Calculated properties

melt-quenched amorphous InGaZnO4 (quench rate 3 K/ps), O atom (neighbours Ga at 1.85 Å (which has 5 O), Zn at 2.08 Å (4 O), In at 2.16 Å (6 O), In at 2.19 Å (6 O)), non-defective cell, melt-quench realization 4, spectrum broadened by 1 eV, photon energies calibrated using the experimental ZnO peak; r2SCAN with a full core hole (remark: not checked against measurements; a learned potential made the glass); cross section at the 1st of 3 maxima in the O K-edge NEXAFS spectrum 1.28 Mb; oxygen K-edge photoabsorption cross section at peak 2 of 3 0.76 Mb; O K-edge absorption cross section at the 3rd of 3 peaks 0.42 Mb